DFT results

Crystal, Space group, Case, Functional, Remark, Metastable (6+/5+) defect level above the top of the valence band [eV], Metastable (6+/5+) defect level below the bottom of the conduction band [eV], Metastable (5+/4+) defect level above the top of the valence band [eV], Metastable (5+/4+) defect level below the bottom of the conduction band [eV]
monoclinic HfO2, P21/c, C on O's site next to interstitial H, HSE06 hybrid DFT, C_O–H_i(+5) may not be converged, 0.54, 5.15, 2.60, 3.09